DFT results

* BaCaNH (P4/nmm): DFT-r2SCAN ΔHf -0.6 eV/atom
* K2CuFeBr6 (P21/c): r2SCAN+rVV10 ΔHf -1.1 eV/atom